Q: What does r2SCAN+rVV10 give for Fm-3m Au(111) on Fm-3m Cs2PtCl6(111), fit 2?
A: The shortest distance across is 3.07 Å and the interface dipole is 0.592 eV.

Q: What does r2SCAN+rVV10 give for F-43m SiC (110) covered by F-43m ZnTe (110)?
A: The work of separation is 1.29 J/m², the shortest distance across is 2.04 Å and the interface dipole is -0.367 eV.

Q: What does HSE06 with spin–orbit coupling give for Al0.6875Ga0.3125N/Al0.125Ga0.875N on GaN(0001) (remark: this method failed a lab check: barrier for holes)?
A: The hole barrier from the first layer into the second is -0.297 eV.

Task: estimate the r2SCAN+rVV10 result for Fm-3m NbN (100) covered by Im-3m W (110), fit 2.
Answer: work of separation 3.67 J/m², shortest distance across 2.20 Å and contact potential 1.87 eV